Simulation summary

Q: What does r2SCAN give for P migration by the interstitial mechanism in TiSi (Pnma) (at the highest saddle for diffusion in three dimensions, P next to 3 Si and 3 Ti, host Ti displaced off the lattice sites)?
A: The shortest P-Si interatomic distance is 2.11 angstrom, the shortest P-Ti interatomic distance is 2.16 angstrom, the P–vacancy distance (vacancy on the nearest ideal Ti site) is 1.40 angstrom and the jump length λ of the phosphorus atom is 2.92 angstrom.